Simulation summary

Tl₂ReBr₄Cl₂ (space group C2/m) by r2SCAN+rVV10 → closest Re–Cl contact distance 2.35 angstrom, closest Re–Br contact distance 2.51 angstrom, closest Tl–Cl contact distance 3.26 angstrom
ZrTa₂Te₆ (space group C2/m) by r2SCAN+rVV10 → optical dielectric constant (real part, 633 nm) 2.5, optical dielectric constant (imaginary part, 633 nm) 6.0
Mn₂Co₂NiIrGa₂ (space group P4̄m2) by r²SCAN → formation energy per atom -0.38 eV per atom
YZn₄Ga₃ (space group P4/mmm) by r²SCAN → wavelength at the reflectance minimum 700 nm, reflectance at the dip 47 %
Y₄RuIr (space group P2₁/c) by r²SCAN → DOS at E_F 0.47 per eV per atom
Hf₄Ni₃Al₁₆ (space group P4/mmm) by r²SCAN → closest Ni–Al contact distance 2.29 angstrom, NN Al–Al separation 2.60 angstrom, closest Hf–Al contact distance 2.90 angstrom
CsNiHfS₃ (space group P1̄) by HSE06 → calculated direct band gap 1.57 eV, calculated E_gap with SO coupling 1.55 eV
TiV₂Rh₉ (space group P4/mmm) by r²SCAN → electric field gradient V_zz at Ti 0.19 ×10²¹ V/m², η of the EFG at Ti 0.00, absolute value of the nuclear quadrupole coupling constant of titanium 1.13 MHz, highest-frequency Ti NQR line 0.242 MHz, electric field gradient V_zz at V 0.00 ×10²¹ V/m²
LiIn₅I₆ (space group C2/m) by r2SCAN+rVV10 → average Bader charge of Li 0.91 e, average Bader charge of In 0.61 e, average Bader charge of I -0.66 e
Ta₅Mo (space group P4/mmm) by r²SCAN → bulk modulus B 213 GPa
Co5Ni2Rh2 (space group P-1) by r²SCAN → DOS at E_F 0.88 per eV per atom
Bi₂Sn₃Te₆ (space group R3m) by r2SCAN+rVV10 → 450 nm reflectance 69 %, 550 nm reflectance 62 %, 633 nm reflectance 59 %, 650 nm reflectance 59 %
SrRhAs (space group I4₁md) by r²SCAN → electric field gradient V_zz at As -1.73 ×10²¹ V/m², η of the EFG at As 0.33, absolute value of the nuclear quadrupole coupling constant of arsenic 13.0 MHz, highest-frequency As NQR line 6.61 MHz
Ba₃Ca₂Bi₃ (space group P6₃/mcm) by r2SCAN+rVV10 → closest Ba–Bi contact distance 3.43 angstrom, closest Ca–Bi contact distance 3.55 angstrom
CaSn₃Te₄ (space group I4/mmm) by r2SCAN+rVV10 → closest Ca–Te contact distance 3.17 angstrom, closest Sn–Te contact distance 3.17 angstrom
YbPt₄Hg (space group F4̄3m) by r²SCAN → volume per atom 18.0 A^3/atom